Simulation summary

| Formula | Space group | System | Method | Remark | ⁷³Ge Fermi contact hyperfine interaction [MHz] | Anisotropic ⁷³Ge hyperfine coupling constant b (A∥ = a + 2b) [MHz] |
|---|---|---|---|---|---|---|
| quartz-type germania | - | Hf(Ge)–Hf(Ge) pair, charge +1, spin 1/2, about C1 symmetry, nucleus: Ge with 4 O at 1.73 to 1.74 Å, 3.36 Å from the atom with the most spin | PBEsol on HSE06 geometries | a lower, rearranged state exists; the isotropic part lacks core polarization | 1.08 | -0.06 |
| diamond-cubic Ge | Fd-3m | C on Ge's site next to a vacancy of Ge, at the measured lattice, charge -1, spin 1/2, about Cs symmetry, nucleus: Ge with 1 C at 1.99 Å and 3 Ge at 2.48 to 2.51 Å, 1.99 Å from the atom with the most spin, mean of 3 alike | r²SCAN on HSE06 geometries | sensitive to the k-mesh; the isotropic part lacks core polarization | 9.01 | -0.58 |
| zinc-blende SiGe | F-43m, No. 216 | Pd(Si), an ordered alloy, charge +1, spin 1/2, about C3v symmetry, nucleus: Ge with 3 Si at 2.39 to 2.42 Å and 1 Pd at 2.45 Å, 4.06 Å from the atom with the most spin, mean of 3 alike | HSE06 | sensitive to the k-mesh; rough, as it's sensitive to the k-mesh; the isotropic part lacks core polarization | -4.33 | -1.77 |